C7H10Se5 (space group P1) by LDA (remark: doubtful) → electron band mass 3.60 m₀